{"compound": "CrP2O7", "space_group": "P21", "system": "(001) surface", "method": "r²SCAN+U+rVV10", "ionization energy [eV]": 8.94}